Compound, Space group, Case, Method, Remark, Result
glassy InGaZnO4, -, "Zn atom (bonded to 5 O; 2.49 Å from the defect) at interstitial H (charge -1; as a hydroxyl; nearest metals Zn at 2.4 Å, Ga at 2.4 Å, Zn at 2.5 Å, In at 2.7 Å and In at 2.8 Å)", DFT-r2SCAN, "not checked against measurements; a learned potential made the glass; metals trap two of the electrons, and in HSE06 such forms are almost never as stable as charge +1; without the cell's charged background, about 0.2 eV higher per unit of positive charge; with the core hole its sign may differ", initial-state Zn 1s binding-energy shift (relative to its element's mean in the defect-free film) 0.21 eV; initial-state Zn 1s binding-energy shift (relative to the same atom without the defect) -0.07 eV
amorphous In-Ga-Zn-O (In:Ga:Zn = 2:3:1), -, "Ga atom (neighbours O at 1.82, 1.84 and 1.94 Å; nearest metal In at 3.14 Å; 1.57 Å from the defect) with the most spin in its sphere at an O vacancy (charge +1; the missing O was bonded to 2 In and 1 Ga; nearest metals Ga at 1.6 Å, In at 2.5 Å, In at 2.6 Å, Zn at 2.9 Å and Ga at 2.9 Å)", HSE06 on r2SCAN geometries, a learned potential made the glass; this form is never the stable one in HSE06, net s spin on the atom (in its PAW sphere) 0.105 electrons; net p spin on the atom (in its PAW sphere) 0.099 electrons; net d spin on the atom (in its PAW sphere) 0.013 electrons
4H-silicon carbide, P63mc, "yttrium replacing silicon, lowest-energy configuration for each charge state", DD-r2SCAN, not checked against measurements, "lowest principal value of the elastic dipole (positive if it expands the crystal) (charge -1, Fermi level at the valence band top) 20.2 eV; middle principal value of the elastic dipole (positive if it expands the crystal) (charge -1, Fermi level at the valence band top) 23.0 eV; highest principal value of the elastic dipole (positive if it expands the crystal) (charge -1, Fermi level at the valence band top) 23.0 eV"
sinoite (disilicon dinitride oxide), -, "tin replacing silicon, spin magnetic moments of 1 and 0 μB in charge states -1 and -2, respectively", DD-r2SCAN, one charge is never the lowest (negative U), transition level above valence band (-1/-2) 5.46 eV; transition level below conduction band (-1/-2) 2.59 eV
single Ru adatom on a coherently strained Ni bilayer on a substrate of Cu(111), -, -, transition-state theory on RPBE with PBEsol's prefactor, "not checked against measurements; the added element's arrangement is assumed; only a scale, as the barrier is under 3 kT", rate per path of hopping in the easiest direction (250 °C) 3e+11 s⁻¹; rate per path of hopping in the easiest direction (400 °C) 4.9e+11 s⁻¹
gas-phase reaction [Ga(vinyl)3]2 → 2 Ga(vinyl)3, -, -, r2SCAN-D4//PBE0-D3(BJ), not checked against measurements; the dimer is a loose pair, dissociation enthalpy at 298 K 64.3 kJ/mol
HfO2/SiO2 on Si(001) (model 2), -, O atom (bonded to 2 Si at 1.64 to 1.66 Å with an angle of 143°; 3.0 Å from the defect's centre; 1.0 Å into the amorphous SiO2 from the Si/SiO2 interface at the channel's upper face) at a Si dangling bond (backed by three Si) (charge +1; 1.1 Å into the Si from the Si/SiO2 interface at the channel's upper face) in a stack, DFT-HSE06, one small model of the interface, intrinsic-atomic-orbital (IAO) charge of O (ground state) -0.89 e
aqueous-phase reaction of HF with SiH2(OH)-Si(OH)3 (Si cluster model) that breaks the Si-Si bond, -, "3 additional explicit water molecules, 1 M etchant, associative mechanism", ωB97M-V/SMD//B3LYP-D4, this method missed its lab check, gas-phase electronic part of the Gibbs energy barrier at 25 °C 22.4 kJ/mol; continuum solvation part of the Gibbs energy barrier at 25 °C 64.3 kJ/mol; zero-point part of the Gibbs energy barrier at 25 °C -4.0 kJ/mol; thermal enthalpy part of the Gibbs energy barrier at 25 °C -5.6 kJ/mol; entropic (-TΔS) part of the Gibbs energy barrier at 25 °C 8.9 kJ/mol